DFT results

At the DFT (r2SCAN) level, MnFe2 (P-3m1) (-1.5% biaxial strain in the (0001) plane) (remark: without LO-TO splitting) shows a highest Γ-point phonon frequency of 296 1/cm.